Computed values

Calculations on CC(O)CCO(ads) → CC(C)O(ads) + CO(ads) on Ir(100) with harmonic transition-state theory on RPBE//rev-vdW-DF2 yield a log10 k_fwd (s⁻¹) at 200 °C of 9.1, a log10 k_fwd (s⁻¹) at 300 °C of 9.8, a log10 k_fwd (s⁻¹) at 400 °C of 10.3 and a log₁₀(k_−1/s⁻¹), reverse step, per site with θ = 1 for each reacting adsorbate, T = 300 °C of 1.6.